crystal & space group & method & remark & result \\
\hline
C$_{10}$H$_{14}$CoN$_8$O$_2$ & P-1 & hybrid DFT (HSE06) & - & electronic permittivity 2.68; refractive index 1.64; birefringence 0.237; reflectance below the gap 0.058; electronic polarisability 28.8 Å³ per formula unit \\
Sr$_6$YAl(BO$_3$)$_6$ & R-3 & hybrid DFT (HSE06) & - & electronic permittivity 2.92; refractive index 1.71; birefringence 0.016; reflectance below the gap 0.068; electronic polarisability 36.2 Å³ per formula unit \\
BaBAsS4 & Pnma & hybrid DFT (HSE06) & - & electronic permittivity 4.83; refractive index 2.20; birefringence 0.455; reflectance below the gap 0.140; electronic polarisability 23.1 Å³ per formula unit \\
Ba3CaNb2O9 & P-3m1 & DFT (r2SCAN) & - & electronic permittivity 4.41; ionic permittivity 75.8; refractive index 2.10; birefringence 0.045; reflectance below the gap 0.126; electronic polarisability 28.1 Å³ per formula unit \\
Mg$_2$MnSnO$_6$ & R3 & r²SCAN+U and HSE06 & - & electronic permittivity 4.70; ionic permittivity 8.28; refractive index 2.17; birefringence 0.030; reflectance below the gap 0.136; electronic polarisability 13.6 Å³ per formula unit \\
InAl$_3$Sb$_4$ & P-43m & hybrid DFT (HSE06) & - & electronic permittivity 10.7; refractive index 3.26; birefringence 0.000; reflectance below the gap 0.282; electronic polarisability 44.4 Å³ per formula unit \\
Bi2CuSbO6 & P21/c, no. 14 & hybrid DFT (HSE06) & - & electronic permittivity 5.47; refractive index 2.34; birefringence 0.098; reflectance below the gap 0.161; electronic polarisability 19.5 Å³ per formula unit \\
Ba$_5$CrN$_5$ & C2/m & r²SCAN and r²SCAN+rVV10 & - & electronic permittivity 11.3; ionic permittivity 10.9; refractive index 3.36; birefringence 0.889; reflectance below the gap 0.293; electronic polarisability 49.6 Å³ per formula unit \\
VC$_{10}$N$_2$H$_8$F$_3$ & I222 & r²SCAN+rVV10 and HSE06 & - & electronic permittivity 2.96; ionic permittivity 1.21; refractive index 1.72; birefringence 0.446; reflectance below the gap 0.070; electronic polarisability 21.9 Å³ per formula unit \\
defect chalcopyrite HgGa2Se4 & I-4 & hybrid DFT (HSE06) & - & electronic permittivity 7.14; refractive index 2.67; birefringence 0.048; reflectance below the gap 0.207; electronic polarisability 28.6 Å³ per formula unit \\
Ruddlesden-Popper Ba$_3$Zr$_2$S$_7$ & I4/mmm & r²SCAN and r²SCAN+rVV10 & - & electronic permittivity 7.06; ionic permittivity 42.6; refractive index 2.66; birefringence 0.120; reflectance below the gap 0.205; electronic polarisability 51.0 Å³ per formula unit \\
P$_2$TeO$_6$F$_2$ & P-3 & r²SCAN and r²SCAN+rVV10 & has imaginary modes & electronic permittivity 2.99; refractive index 1.73; birefringence 0.197; reflectance below the gap 0.071; electronic polarisability 14.7 Å³ per formula unit; highest polar longitudinal frequency 1182 cm-1 \\
KGd(CO$_3$)F$_2$ & Fddd & r²SCAN and HSE06 & - & electronic permittivity 2.54; ionic permittivity 5.52; refractive index 1.59; birefringence 0.106; reflectance below the gap 0.052; electronic polarisability 8.61 Å³ per formula unit \\
CuSb$_6$O$_8$(SO$_4$)$_2$ & P-1 & hybrid DFT (HSE06) & - & electronic permittivity 3.89; refractive index 1.97; birefringence 0.091; reflectance below the gap 0.107; electronic polarisability 42.5 Å³ per formula unit \\
ytterbium stannate pyrochlore & - & r²SCAN and HSE06 & - & electronic permittivity 3.88; ionic permittivity 12.0; refractive index 1.97; birefringence 0.000; reflectance below the gap 0.107; electronic polarisability 16.1 Å³ per formula unit \\
FeCrTeO$_6$ & P4$_2$nm & r²SCAN+U and HSE06 & - & electronic permittivity 4.78; ionic permittivity 8.11; refractive index 2.19; birefringence 0.161; reflectance below the gap 0.139; electronic polarisability 12.7 Å³ per formula unit \\